DFT results

Crystal	Space group	System	Functional	Remark	Result
β-gallium oxide	-	H in an interstitial position adjacent to Zn at the Ga position, Ga site, CN = 4 (O), d_avg = 1.84 Å, M = 1 μB (q = +1), 0 μB (q = 0)	r2SCAN	such values missed their lab check	ħΩ (charge +1, +1/0 configuration coordinate) 27 meV; Franck–Condon energy E_FC in final charge state 0, from the ground-state geometry of initial charge state +1 0.87 eV; Huang–Rhys factor in charge state 0, starting from the geometry of charge state +1 18; ħΩ (charge 0, +1/0 configuration coordinate) 40 meV; photoluminescence linewidth at 0 K for recombination of a conduction-band electron with the defect in charge state +1 0.57 eV
monoclinic HfO2	P21/c	In on Hf's site next to Nb on Hf's site, net spin 1 μB at charge +1 and 0 μB at charge 0	DD-r2SCAN	such values missed their lab check	ħΩ (charge +1, +1/0 configuration coordinate) 27 meV; Franck–Condon energy E_FC in final charge state 0, from the ground-state geometry of initial charge state +1 1.35 eV; Huang–Rhys factor in charge state 0, starting from the geometry of charge state +1 40; ħΩ (charge 0, +1/0 configuration coordinate) 29 meV; photoluminescence linewidth at 0 K for recombination of a conduction-band electron with the defect in charge state +1 0.54 eV
monoclinic IGZO	P2/m	F in an interstitial position adjacent to Al at the Ga position, ordered cations, spin moment of 3 μB in the +2 charge state and 2 μB in the +1 charge state	HSE06	the same atoms are lower as another defect; such values missed their lab check	ħΩ (charge +2, +2/+1 configuration coordinate) 22 meV; Franck–Condon energy E_FC in final charge state +1, from the ground-state geometry of initial charge state +2 1.24 eV; Huang–Rhys factor in charge state +1, starting from the geometry of charge state +2 36; ħΩ (charge +1, +2/+1 configuration coordinate) 30 meV
MgO	Fm-3m	vacancy of Mg, net spin 1 μB at charge -1 and 0 μB at charge -2	HSE06	such values missed their lab check	ħΩ (charge -1, -1/-2 configuration coordinate) 50 meV; Franck–Condon energy E_FC in final charge state -2, from the ground-state geometry of initial charge state -1 1.37 eV; Huang–Rhys factor in charge state -2, starting from the geometry of charge state -1 20; ħΩ (charge -2, -1/-2 configuration coordinate) 64 meV; photoluminescence linewidth at 0 K for recombination of a conduction-band electron with the defect in charge state -1 0.75 eV
quartz-type germanium dioxide	-	B at the Ge position, total magnetic moment 2 μB for q = +1 and 1 μB for q = 0, metastable configuration at q = +1	r2SCAN	the same atoms are lower as another defect; one charge would lose its carrier to a band; depends on the cell's size; such values missed their lab check	ħΩ (charge +1, +1/0 configuration coordinate) 17 meV; Franck–Condon energy E_FC in final charge state 0, from the ground-state geometry of initial charge state +1 0.40 eV; Huang–Rhys factor in charge state 0, starting from the geometry of charge state +1 7.3; ħΩ (charge 0, +1/0 configuration coordinate) 27 meV; photoluminescence linewidth at 0 K for recombination of a conduction-band electron with the defect in charge state +1 0.41 eV
wurtzite gallium nitride	P6_3mc	F in an interstitial position adjacent to Sc at the Ga position, net magnetization 1 μB (q = 0), 0 μB (q = -1)	DD-r2SCAN	one charge is never the lowest (negative U); such values missed their lab check	ħΩ (charge 0, 0/-1 configuration coordinate) 21 meV; Franck–Condon energy E_FC in final charge state -1, from the ground-state geometry of initial charge state 0 2.04 eV; Huang–Rhys factor in charge state -1, starting from the geometry of charge state 0 48; ħΩ (charge -1, 0/-1 configuration coordinate) 41 meV; photoluminescence linewidth at 0 K for recombination of a conduction-band electron with the defect in charge state 0 0.44 eV